DFT results

| Crystal | Symmetry | Method | Result |
|---|---|---|---|
| Pr2PtZn | Fm-3m | r2SCAN | enthalpy of formation -0.7 eV per atom |
| BeLiBO3 | P21/c, No. 14 | HSE06 | calculated electronic band gap 8.2 eV |
| cubic barium metastannate | Pm-3m, No. 221 | RPA on RPBE's orbitals, for r2SCAN+rVV10's lowest face | RPA surface energy 1.34 J m-2 |
| SnAg2Te2Se | Cmc21, No. 36 | r2SCAN | density 5.85 g/cm^3; energy above the convex hull of competing phases 22 meV/atom; cohesion energy 2.86 eV per atom |